SrCaS2O8 (space group P-3m1), Cl substituting for O (1-fold site), 1 in 24; PBE0; calculated gap between filled and empty levels: 3.154 eV; net spin moment of the cell: 1 μB; largest spin moment on one atom: 0.259 μB
monoclinic In2AlSb3 (space group Cm); PET-OMat-S (machine-learned potential); energy of formation: 0.03 eV per atom